r2SCAN predicts that a nanosheet of CrSiTe3 [R-3, rhombohedral] (1 layer) has a hole mass (harmonic mean over directions) of 0.228 m_e and a largest spin moment on one atom of 3.296 μB. PBE predicts that Pb2ZrTiO6 [Pmm2, orthorhombic] (remark: doubtful) has a hole mass (harmonic mean over directions) of 0.572 m_e. r2SCAN+D3(BJ)-ATM gives Sc3In5BAl3N12 [P31m, trigonal] a hole mass (harmonic mean over directions) of 0.856 m_e. r2SCAN gives BNbO4 [I41/amd] a hole mass (harmonic mean over directions) of 1.919 m_e. PBEsol predicts that NaInS2 [R-3m, rhombohedral] (remark: doubtful) has a hole mass (harmonic mean over directions) of 0.748 m_e. r2SCAN gives Cu2In2STe3 [C2, monoclinic] a hole mass (harmonic mean over directions) of 0.338 m_e. LDA gives MoAsF [R3m] (remark: doubtful) a hole mass (harmonic mean over directions) of 1.723 m_e. rVV10 predicts that MgGe3O4 [Amm2, orthorhombic] has a hole mass (harmonic mean over directions) of 1.651 m_e and a highest zone-centre vibration of the computed cell of 567.3 cm⁻¹. PBE gives CsRbPb2Cl3IBr2 [Pmm2, orthorhombic] a hole mass (harmonic mean over directions) of 0.200 m_e. TASK predicts that Mg5Zn3Se6Te2 [P1] (remark: doubtful) has a hole mass (harmonic mean over directions) of 0.549 m_e. PBE+D3(BJ) gives a nanosheet of In3TeSeS [Cm, monoclinic] (2 layers) (remark: doubtful) a hole mass (harmonic mean over directions) of 3.609 m_e. PBE+D3(BJ) predicts that a sheet of ZrSSe [P3m1] (5 layers) has a hole mass (harmonic mean over directions) of 0.220 m_e.